Relaxed structures from a DFT study of these cases:
- C on O's site with added H near the interface of amorphous HfO2 on amorphous InGaZnO4
- C on O's site near the interface of amorphous HfO2 on amorphous InGaZnO4

They can include metastable forms and reference structures, such as a clean host or a free molecule. Learned potentials proposed many of the starting structures, and made any amorphous part.

A periodic cell (CGa20Hf40In20O159Zn20, charge +1, net moment 1 μB), relaxed in r2SCAN:
260
Lattice="11 0 0 0 11 0 0 0 26.3517" pbc="T T T"
O 7.849 1.037 0.045
O 6.071 8.402 0.119
In 1.778 9.331 0.259
O 4.514 5.652 0.407
O 5.202 0.076 0.453
Ga 0.938 4.467 0.733
In 9.439 2.265 0.828
O 3.435 8.197 0.774
O 10.418 5.68 0.938
Zn 5.266 2.035 0.967
O 0.297 8.016 1.215
O 7.653 9.777 1.559
O 7.259 5.539 1.721
Zn 7.084 7.651 1.664
In 1.883 1.131 1.793
In 4.803 9.572 1.808
O 0.696 10.399 1.843
In 9.706 9.577 1.923
Zn 7.265 0.604 2.046
O 1.935 5.565 1.993
O 3.694 2.145 2.136
O 0.96 3.038 2.056
In 3.873 6.451 2.206
O 6.698 2.459 2.276
Ga 9.063 5.615 2.304
O 8.864 7.548 2.481
O 9.237 0.957 2.626
O 9.276 3.742 2.64
Ga 0.76 6.881 2.599
Zn 6.269 4.239 2.823
O 5.44 7.8 2.803
O 3.148 10.501 2.795
Zn 2.887 3.712 2.908
O 4.539 4.688 3.392
O 5.83 10.869 3.361
O 1.826 8.033 3.571
Ga 1.475 9.904 3.579
Zn 4.221 0.968 3.667
O 10.54 5.992 3.714
Zn 8.136 2.533 3.797
In 0.108 3.904 3.828
O 1.177 0.843 4.073
O 10.354 9.432 4.079
In 10.137 0.566 4.569
O 1.988 4.075 4.627
O 7.694 6.012 4.565
O 3.798 6.7 4.617
In 9.223 7.586 4.745
In 5.889 7.248 4.783
Ga 6.837 10.403 4.802
O 6.773 3.299 5.006
O 7.378 8.707 5.062
O 8.121 0.725 5.221
O 10.108 2.734 5.2
O 3.753 1.903 5.305
Ga 2.862 8.081 5.272
O 2.131 9.773 5.417
In 3.732 4.732 5.51
Ga 7.24 4.822 5.903
Zn 5.466 2.162 6.011
In 2.039 0.904 6.086
O 5.888 0.096 6.238
O 5.597 5.624 6.296
O 4.562 8.456 6.448
O 10.913 0.01 6.495
Zn 0.383 9.192 6.51
C 1.566 7.544 6.831
Ga 10.511 3.089 6.958
Ga 7.691 0.952 7.074
Ga 4.753 10.097 7.311
O 10.995 4.804 7.385
O 8.316 4.86 7.391
Ga 9.673 6.224 7.408
O 0.994 2.095 7.622
O 3.316 4.41 7.552
O 6.427 2.218 7.687
Zn 5.309 7.046 7.661
O 3.101 10.851 7.705
O 9.142 2.146 7.79
O 1.779 7.054 7.892
O 8.444 10.558 8.011
Zn 1.623 4.938 8.332
In 10.335 0.413 8.5
O 7.01 7.306 8.566
O 0.581 9.533 8.734
In 7.742 3.448 8.917
O 5.665 10.344 8.88
Zn 2.001 2.193 9.234
Ga 4.242 4.467 9.233
O 4.398 6.397 9.213
O 10.153 6.69 9.235
In 7.468 9.189 9.196
Ga 2.356 10.031 9.219
Zn 5.446 1.29 9.387
O 3.915 2.628 9.579
O 3.563 8.858 9.948
O 6.064 4.473 9.969
Ga 10.834 8.324 9.979
O 2.346 5.269 10.145
O 2.098 0.44 10.306
O 7.094 1.93 10.267
O 10.042 0.947 10.448
In 6.268 6.6 10.479
Ga 3.064 7.073 10.506
O 9.222 9.06 10.523
O 8.947 3.947 10.586
Ga 9.589 5.674 10.713
O 1.304 2.702 10.998
O 1.312 7.859 11.004
O 6.426 8.758 11.039
Ga 4.824 9.747 11.104
O 5.007 0.563 11.246
In 8.234 0.625 11.362
O 8.136 6.446 11.527
Zn 0.611 0.618 11.603
In 3.403 1.799 11.605
Zn 6.749 3.335 11.69
Ga 1.669 4.348 11.714
O 4.477 6.695 11.803
O 10.942 5.178 11.869
O 3.468 3.855 12.21
In 9.824 3.213 12.441
In 8.547 8.424 12.484
O 0.239 9.93 12.548
O 4.161 9.337 12.789
O 7.887 2.144 12.881
Ga 4.445 5.213 12.862
Ga 1.01 8.301 12.916
O 8.042 10.467 13.021
O 6.172 4.525 13.116
O 10.731 1.544 13.226
O 2.608 0.977 13.329
O 10.339 7.467 13.322
O 1.966 6.682 13.404
Zn 5.505 8.258 13.523
O 1.119 3.906 13.598
Zn 7.731 5.772 13.694
O 7.197 7.6 13.796
O 9.346 4.592 13.976
Zn 10.234 10.683 13.954
Hf 0.17 5.726 14.114
Zn 3.232 10.286 14.161
Hf 1.4 2.099 14.475
Hf 7.4 0.965 14.631
O 4.241 5.532 14.687
O 1.805 8.841 14.724
O 5.634 2.258 15.061
Hf 2.953 7.138 15.24
O 4.686 8.213 15.336
Hf 5.636 4.239 15.394
O 8.943 10.872 15.394
O 0.646 0.303 15.519
O 8.41 2.35 15.722
O 7.315 5.195 15.671
O 6.065 10.827 15.717
O 2.855 2.612 15.839
O 1.615 5.67 15.799
O 0.074 2.781 15.938
O 10.166 6.013 15.902
O 3.327 10.723 16.059
Hf 9.162 4.263 16.197
Hf 4.503 1.259 16.517
Hf 9.98 1.149 16.576
Hf 1.294 9.728 16.719
Hf 5.82 9.042 16.784
O 7.505 8.064 16.93
O 2.386 7.849 17.125
O 10.787 8.257 17.137
O 5.347 4.272 17.324
Hf 0.585 6.408 17.434
Hf 1.747 3.345 17.481
O 10.87 4.344 17.64
O 10.466 10.605 17.837
O 5.079 7.408 17.919
O 5.833 1.464 18.029
O 8.294 4.623 17.967
Hf 6.742 6.115 18.144
Hf 9.031 8.761 18.148
O 9.328 2.001 18.304
O 3.452 2.268 18.258
O 2.237 10.259 18.357
O 2.101 5.142 18.54
O 5.092 9.925 18.532
O 7.957 10.415 18.578
O 1.01 1.984 18.675
Hf 3.537 8.497 19.013
Hf 5.203 3.211 19.137
O 8.115 7.182 19.193
Hf 9.827 3.81 19.311
O 10.594 6.117 19.324
Hf 9.658 0.452 19.643
Hf 2.545 0.84 19.68
O 5.837 5.287 19.69
O 1.669 7.77 19.696
Hf 6.303 0.256 19.753
O 9.979 8.891 19.995
O 6.834 2.497 20.145
O 4.545 1.274 20.372
Hf 1.398 5.767 20.373
O 0.49 0.175 20.623
O 8.644 4.801 20.565
O 2.984 9.923 20.624
O 0.435 4.035 20.727
O 4.272 7.602 20.664
O 9.663 2.234 20.782
O 4.151 3.835 20.775
O 8.112 0.183 20.937
Hf 9.278 6.726 20.908
Hf 0.796 9.122 21.055
O 2.259 1.994 21.384
O 5.984 9.936 21.455
Hf 4.697 5.716 21.573
Hf 7.536 3.528 21.717
O 0.186 7.024 21.761
O 7.904 7.853 21.846
Hf 0.371 2.246 21.87
O 2.567 5.928 21.991
Hf 4.116 2.334 22.302
O 6.542 5.214 22.267
Hf 4.185 9.223 22.251
Hf 7.91 9.798 22.405
O 2.09 8.687 22.623
O 10.094 9.556 22.601
O 4.013 0.219 22.845
O 6.152 2.4 22.844
O 9.002 5.704 22.889
O 5.098 7.407 23.104
O 4.181 4.289 23.191
O 8.668 2.959 23.303
O 0.604 0.845 23.465
O 0.378 3.423 23.526
Hf 7.29 6.741 23.542
Hf 1.564 6.953 23.457
O 8.532 0.117 24.027
O 7.291 8.757 24.13
O 3.248 2.142 24.291
Hf 9.695 4.463 24.373
Hf 10.413 10.444 24.394
O 6.128 0.279 24.533
Hf 7.259 2.013 24.584
O 0.131 6.044 24.641
O 3.95 9.266 24.569
O 2.99 6.333 24.724
O 5.946 5.836 24.847
Hf 4.13 0.253 24.859
O 0.641 8.652 24.936
Hf 1.186 2.135 24.994
Hf 4.05 4.321 25.153
O 8.537 6.356 25.3
Hf 4.621 7.41 25.305
O 5.58 2.987 25.65
O 8.255 3.604 25.689
Hf 7.278 10.024 25.785
O 10.778 0.906 25.929
Hf 10.214 7.303 25.92
O 10.784 3.438 25.977
O 2.291 3.737 26.018
O 9.328 9.261 25.954
O 2.374 0.386 26.106
Zn 6.985 5.002 26.245

A periodic cell (CGa20Hf40In20O159Zn20, charge +1, net moment 1 μB), relaxed in r2SCAN:
260
Lattice="11 0 0 0 11 0 0 0 26.3517" pbc="T T T"
O 7.839 1.012 0.037
O 6.043 8.373 0.129
In 1.789 9.32 0.184
O 4.491 5.637 0.402
O 5.183 0.054 0.45
Ga 0.963 4.382 0.723
In 9.447 2.215 0.815
O 3.424 8.183 0.761
O 10.477 5.659 0.927
Zn 5.271 2.009 0.966
O 0.275 8.038 1.089
O 7.632 9.759 1.538
Zn 7.013 7.546 1.642
O 7.201 5.431 1.731
In 1.922 1.101 1.795
In 4.822 9.537 1.818
In 9.715 9.65 1.806
O 0.748 10.373 1.801
Zn 7.264 0.58 2.048
O 1.929 5.493 1.961
O 0.959 2.978 2.064
O 3.711 2.15 2.164
Ga 9.025 5.511 2.194
In 3.818 6.458 2.191
O 8.858 7.467 2.231
O 6.688 2.425 2.297
Ga 0.63 6.773 2.375
O 9.272 0.885 2.598
O 9.282 3.669 2.608
O 5.395 7.749 2.849
O 3.173 10.475 2.785
Zn 6.209 4.18 2.92
Zn 2.897 3.699 2.962
O 4.496 4.775 3.447
O 1.728 7.912 3.355
O 5.835 10.853 3.368
Ga 1.523 9.827 3.534
O 10.469 5.955 3.624
Zn 4.239 0.941 3.674
Zn 8.158 2.473 3.806
In 0.1 3.878 3.82
O 10.32 9.379 3.92
O 1.204 0.736 4.088
In 9.178 7.636 4.411
In 10.164 0.46 4.582
O 1.965 4.096 4.646
O 7.709 6.121 4.633
Ga 6.869 10.432 4.804
O 3.658 6.782 4.876
In 5.769 7.38 4.904
O 7.443 8.745 4.929
O 6.78 3.341 4.952
O 8.154 0.761 5.206
O 10.165 2.68 5.21
Ga 2.12 7.641 5.168
O 3.759 1.848 5.317
O 2.129 9.54 5.368
In 3.704 4.791 5.567
Ga 7.244 4.86 5.869
Zn 5.471 2.186 6.007
In 2.085 0.752 6.065
O 5.948 0.13 6.261
O 5.611 5.604 6.305
O 10.456 7.031 6.426
O 10.923 10.837 6.489
O 5.054 8.425 6.637
C 0.87 7.051 6.652
Zn 0.722 9.143 6.789
Ga 10.587 2.963 6.978
Ga 7.692 0.944 7.091
O 8.27 4.855 7.404
Ga 4.875 10.061 7.362
O 1.018 1.9 7.594
O 3.22 4.557 7.587
O 6.436 2.251 7.676
O 3.15 10.708 7.656
O 9.14 2.101 7.79
O 10.969 4.539 7.777
Ga 9.729 5.904 7.77
Zn 5.517 6.949 7.766
Zn 1.643 5.63 7.954
O 8.443 10.515 7.999
In 10.345 0.361 8.471
O 7.217 7.207 8.713
O 0.661 9.48 8.787
In 7.734 3.438 8.941
O 5.716 10.401 8.961
Zn 1.949 2.336 9.182
In 7.495 9.167 9.235
Ga 4.117 4.548 9.289
O 4.474 6.448 9.285
Ga 2.431 10.063 9.257
Zn 5.437 1.359 9.398
O 10.177 6.696 9.386
O 3.881 2.68 9.533
O 6.045 4.462 10.03
O 3.613 8.896 10.006
O 2.352 5.408 10.107
Ga 10.873 8.353 10.09
O 2.091 0.496 10.273
O 7.116 1.922 10.266
O 10.065 0.911 10.417
O 8.931 3.976 10.623
In 6.299 6.574 10.573
Ga 3.117 7.132 10.578
O 9.246 9.066 10.58
Ga 9.571 5.693 10.839
O 1.296 2.768 10.967
O 1.358 7.905 11.084
O 6.455 8.77 11.078
Ga 4.887 9.82 11.119
O 4.992 0.645 11.258
In 8.269 0.64 11.361
Zn 0.62 0.617 11.589
In 3.356 1.85 11.563
Ga 1.668 4.425 11.646
Zn 6.736 3.345 11.7
O 8.134 6.451 11.664
O 10.956 5.206 11.925
O 4.515 6.746 11.899
O 3.467 3.925 12.129
In 9.822 3.225 12.471
In 8.555 8.457 12.554
O 0.234 9.939 12.559
O 4.202 9.405 12.795
O 7.889 2.161 12.881
Ga 4.44 5.219 12.898
Ga 1.021 8.322 12.977
O 8.028 10.499 13.026
O 10.74 1.55 13.205
O 6.169 4.533 13.156
O 2.596 1.004 13.303
O 1.981 6.683 13.441
O 10.356 7.478 13.364
Zn 5.495 8.253 13.504
O 1.149 3.914 13.597
Zn 7.733 5.811 13.749
O 7.199 7.648 13.871
O 9.354 4.601 14.002
Zn 10.25 10.709 13.966
Hf 0.194 5.719 14.14
Zn 3.246 10.324 14.151
Hf 1.406 2.119 14.468
Hf 7.395 0.964 14.626
O 4.231 5.504 14.725
O 1.823 8.851 14.733
O 5.631 2.251 15.059
Hf 2.966 7.128 15.262
O 4.686 8.206 15.33
Hf 5.654 4.229 15.398
O 8.942 10.873 15.392
O 0.645 0.309 15.514
O 8.404 2.352 15.721
O 7.321 5.209 15.705
O 6.066 10.823 15.719
O 2.857 2.61 15.839
O 1.625 5.653 15.827
O 0.062 2.788 15.928
O 10.175 6.012 15.924
O 3.321 10.732 16.051
Hf 9.176 4.257 16.207
Hf 4.505 1.255 16.516
Hf 9.978 1.149 16.573
Hf 1.294 9.733 16.711
Hf 5.832 9.029 16.768
O 7.51 8.04 16.927
O 2.389 7.849 17.132
O 10.794 8.257 17.13
O 5.354 4.26 17.328
Hf 0.589 6.409 17.449
Hf 1.754 3.346 17.479
O 10.877 4.333 17.652
O 10.469 10.601 17.828
O 5.083 7.396 17.907
O 5.839 1.457 18.027
O 8.3 4.604 17.978
Hf 6.748 6.102 18.129
Hf 9.033 8.748 18.135
O 9.324 1.986 18.305
O 3.456 2.262 18.256
O 2.241 10.254 18.348
O 5.092 9.913 18.514
O 2.109 5.135 18.55
O 7.953 10.399 18.559
O 1.014 1.978 18.666
Hf 3.539 8.487 18.997
Hf 5.208 3.205 19.134
O 8.118 7.17 19.188
Hf 9.824 3.79 19.311
O 10.59 6.109 19.326
Hf 9.657 0.429 19.639
Hf 6.301 0.242 19.735
Hf 2.545 0.832 19.67
O 5.84 5.278 19.685
O 1.664 7.757 19.682
O 9.977 8.892 19.979
O 6.834 2.489 20.147
O 4.546 1.259 20.366
Hf 1.393 5.755 20.373
O 0.496 0.163 20.61
O 8.647 4.786 20.567
O 2.984 9.909 20.608
O 0.433 4.023 20.727
O 4.268 7.588 20.652
O 9.667 2.211 20.777
O 4.15 3.823 20.767
O 8.1 0.163 20.919
Hf 9.268 6.712 20.906
Hf 0.796 9.11 21.033
O 2.262 1.982 21.378
O 5.973 9.916 21.44
Hf 4.691 5.705 21.56
Hf 7.529 3.524 21.714
O 0.177 7.018 21.756
O 7.889 7.831 21.847
Hf 0.374 2.237 21.86
O 2.563 5.92 21.986
Hf 4.172 9.202 22.235
Hf 4.119 2.316 22.289
O 6.531 5.203 22.266
Hf 7.882 9.78 22.388
O 2.086 8.675 22.602
O 10.063 9.549 22.568
O 4.009 0.194 22.833
O 6.153 2.388 22.85
O 8.988 5.686 22.886
O 5.079 7.392 23.103
O 4.173 4.274 23.177
O 8.674 2.945 23.287
O 0.611 0.821 23.444
Hf 1.549 6.946 23.445
O 0.379 3.401 23.522
Hf 7.277 6.715 23.55
O 8.508 0.128 23.99
O 7.271 8.741 24.129
O 3.265 2.125 24.275
Hf 9.687 4.446 24.369
Hf 10.391 10.436 24.35
O 6.113 0.27 24.533
Hf 7.283 1.981 24.562
O 0.11 6.036 24.617
O 3.913 9.245 24.578
O 2.966 6.306 24.721
Hf 4.12 0.235 24.844
O 5.929 5.815 24.848
O 0.612 8.65 24.869
Hf 1.185 2.097 24.98
Hf 4.034 4.302 25.134
O 8.518 6.311 25.301
Hf 4.599 7.383 25.3
O 5.596 3.014 25.677
O 8.261 3.571 25.682
Hf 7.243 10.004 25.784
O 10.762 0.87 25.903
Hf 10.172 7.31 25.865
O 9.303 9.275 25.905
O 10.784 3.402 25.969
O 2.301 3.671 26.006
O 2.368 0.393 26.081
Zn 6.863 4.855 26.26

A periodic cell (CGa20Hf40In20O159Zn20, charge +1, net moment 1 μB), relaxed in r2SCAN:
260
Lattice="11 0 0 0 11 0 0 0 26.3517" pbc="T T T"
O 7.83 1.032 0.032
O 6.026 8.386 0.093
In 1.736 9.341 0.204
O 5.17 0.085 0.433
O 4.355 5.712 0.454
Ga 0.924 4.391 0.698
O 3.414 8.243 0.718
In 9.456 2.219 0.835
O 10.419 5.652 0.913
Zn 5.258 2.034 0.979
O 0.196 8.036 1.081
O 7.613 9.781 1.526
Zn 7.003 7.559 1.6
O 7.188 5.46 1.695
In 4.83 9.597 1.816
In 9.711 9.669 1.8
O 0.766 10.365 1.79
In 1.909 1.087 1.903
O 1.941 5.497 1.876
O 0.913 2.972 2.031
Zn 7.269 0.616 2.051
O 3.703 2.163 2.188
O 6.678 2.475 2.292
Ga 9.003 5.535 2.261
O 8.815 7.487 2.299
Ga 0.63 6.793 2.387
In 3.606 6.719 2.478
O 9.266 0.895 2.589
O 9.253 3.677 2.623
O 5.399 7.805 2.807
O 3.191 10.452 2.847
Zn 2.926 3.79 2.854
Zn 6.189 4.234 2.903
O 1.884 7.874 3.179
O 4.495 4.885 3.435
O 5.847 10.912 3.368
O 10.487 5.942 3.609
Ga 1.536 9.677 3.571
Zn 4.215 0.953 3.723
Zn 8.132 2.495 3.825
In 0.113 3.879 3.812
O 10.373 9.413 3.845
O 1.23 0.687 4.081
In 9.175 7.675 4.447
O 7.683 6.018 4.517
In 10.193 0.461 4.579
O 2.01 4.104 4.562
O 3.709 6.862 4.847
In 5.86 7.256 4.791
Ga 6.846 10.437 4.809
O 6.749 3.316 5.001
O 7.347 8.724 4.965
O 8.165 0.742 5.202
O 10.194 2.683 5.21
O 3.736 1.784 5.386
O 2.048 9.48 5.437
In 3.683 4.828 5.538
Ga 7.277 4.841 5.882
Ga 2.995 8.029 6.047
In 2.029 0.682 6.096
Zn 5.431 2.184 6.069
O 5.963 0.105 6.295
O 5.647 5.653 6.295
C 10.001 7.546 6.476
O 10.975 10.837 6.484
O 4.76 8.468 6.662
Zn 0.423 8.901 6.734
Ga 10.622 3.057 6.972
Ga 7.738 0.975 7.081
O 1.842 7.396 7.314
O 8.302 4.846 7.419
Ga 4.877 10.143 7.441
O 0.054 4.749 7.514
O 1.013 1.956 7.619
O 3.312 4.515 7.561
O 6.461 2.237 7.698
Ga 9.714 6.062 7.676
Zn 5.533 6.976 7.741
O 3.145 10.727 7.696
O 9.187 2.152 7.781
O 8.469 10.561 8.017
Zn 1.746 5.596 8.078
In 10.394 0.389 8.453
O 7.199 7.273 8.671
O 0.604 9.524 8.818
In 7.78 3.442 8.943
O 5.753 10.402 9.008
Zn 2.008 2.281 9.19
Ga 4.197 4.525 9.269
O 4.504 6.439 9.263
In 7.554 9.199 9.261
Ga 2.382 10.002 9.251
Zn 5.481 1.37 9.438
O 10.241 6.644 9.41
O 3.925 2.667 9.551
O 6.085 4.47 10.018
O 3.635 8.893 9.992
O 2.395 5.381 10.107
Ga 10.889 8.325 10.068
O 2.135 0.461 10.287
O 7.152 1.936 10.285
O 10.082 0.92 10.417
Ga 3.143 7.128 10.548
O 8.961 3.956 10.646
In 6.322 6.589 10.553
O 9.266 9.041 10.6
Ga 9.605 5.673 10.844
O 1.334 2.742 10.972
O 1.388 7.894 11.074
O 6.475 8.764 11.084
Ga 4.898 9.813 11.115
O 5.036 0.637 11.293
In 8.299 0.637 11.372
Zn 0.638 0.586 11.571
In 3.384 1.824 11.58
Ga 1.702 4.4 11.648
O 8.15 6.432 11.65
Zn 6.783 3.348 11.708
O 10.991 5.18 11.935
O 4.536 6.731 11.88
O 3.49 3.903 12.148
In 9.859 3.204 12.474
In 8.573 8.437 12.556
O 0.266 9.926 12.571
O 4.211 9.381 12.791
O 7.918 2.148 12.9
Ga 4.463 5.212 12.888
Ga 1.042 8.3 12.963
O 8.066 10.487 13.036
O 10.77 1.526 13.208
O 6.188 4.519 13.16
O 2.64 0.987 13.328
O 2 6.667 13.449
O 10.377 7.455 13.357
Zn 5.512 8.235 13.496
O 1.172 3.892 13.607
Zn 7.753 5.792 13.733
O 7.214 7.628 13.869
O 9.373 4.584 14.003
Zn 10.258 10.692 13.962
Hf 0.216 5.698 14.138
Zn 3.263 10.294 14.156
Hf 1.427 2.096 14.465
Hf 7.418 0.955 14.631
O 4.25 5.497 14.719
O 1.834 8.83 14.743
O 5.652 2.244 15.069
Hf 2.978 7.109 15.269
O 4.698 8.191 15.33
Hf 5.668 4.223 15.395
O 8.963 10.867 15.402
O 0.663 0.296 15.525
O 8.429 2.344 15.726
O 7.336 5.196 15.697
O 6.08 10.811 15.722
O 2.878 2.599 15.84
O 1.641 5.629 15.841
O 0.092 2.781 15.934
O 10.191 6 15.923
O 3.341 10.708 16.06
Hf 9.181 4.252 16.206
Hf 4.512 1.242 16.509
Hf 10.002 1.145 16.579
Hf 1.297 9.711 16.706
Hf 5.829 9.023 16.769
O 7.502 8.02 16.936
O 2.393 7.83 17.141
O 10.795 8.243 17.137
O 5.374 4.284 17.336
Hf 1.754 3.338 17.466
Hf 0.591 6.394 17.451
O 10.873 4.321 17.663
O 10.461 10.585 17.835
O 5.077 7.391 17.922
O 5.842 1.456 18.026
O 8.299 4.606 17.983
Hf 6.742 6.099 18.136
Hf 9.03 8.738 18.136
O 9.322 1.98 18.302
O 3.46 2.261 18.253
O 2.239 10.232 18.349
O 5.086 9.908 18.517
O 1.018 1.947 18.632
O 2.103 5.125 18.56
O 7.943 10.384 18.558
Hf 3.534 8.479 19.001
Hf 5.208 3.205 19.123
O 8.106 7.17 19.204
Hf 9.808 3.786 19.315
O 10.579 6.103 19.333
Hf 9.646 0.422 19.633
Hf 2.538 0.825 19.649
Hf 6.293 0.234 19.727
O 5.854 5.28 19.716
O 1.66 7.749 19.692
O 9.962 8.874 19.988
O 6.828 2.498 20.146
O 4.543 1.256 20.36
Hf 1.376 5.74 20.375
O 0.487 0.153 20.606
O 8.638 4.788 20.586
O 2.977 9.908 20.612
O 4.136 3.826 20.746
O 0.423 4.007 20.73
O 4.267 7.594 20.671
O 9.673 2.194 20.763
O 8.085 0.161 20.913
Hf 9.25 6.715 20.915
Hf 0.789 9.105 21.026
O 2.251 1.975 21.355
O 5.96 9.915 21.443
Hf 4.667 5.706 21.55
Hf 7.489 3.543 21.716
O 0.156 7.009 21.762
Hf 0.366 2.21 21.856
O 7.857 7.812 21.876
O 2.547 5.932 21.987
Hf 4.158 9.22 22.238
Hf 4.105 2.304 22.259
O 6.482 5.204 22.336
Hf 7.875 9.783 22.386
O 2.066 8.675 22.601
O 10.041 9.545 22.563
O 3.99 0.213 22.825
O 6.128 2.398 22.848
O 8.941 5.692 22.913
O 4.133 4.274 23.143
O 5.077 7.38 23.144
O 8.665 2.922 23.239
Hf 1.511 6.953 23.446
O 0.615 0.81 23.451
O 0.372 3.385 23.512
Hf 7.223 6.742 23.57
O 8.497 0.136 23.981
O 7.253 8.762 24.119
O 3.268 2.152 24.264
Hf 9.704 4.403 24.315
Hf 10.379 10.426 24.351
O 6.099 0.274 24.52
Hf 7.279 1.968 24.544
O 3.892 9.279 24.537
O 0.062 6.031 24.605
O 2.925 6.311 24.728
Hf 4.105 0.267 24.848
O 0.59 8.639 24.868
Hf 1.183 2.07 25.008
O 5.777 5.781 25.002
Hf 4.019 4.266 25.074
O 8.413 6.353 25.326
Hf 4.505 7.456 25.316
O 8.274 3.557 25.625
O 5.572 3.013 25.669
Hf 7.234 10.02 25.781
O 10.739 0.851 25.895
O 10.769 3.385 25.949
Hf 10.125 7.295 25.865
O 9.277 9.276 25.89
O 2.283 3.693 25.983
O 2.361 0.428 26.082
Zn 7.005 4.881 26.228
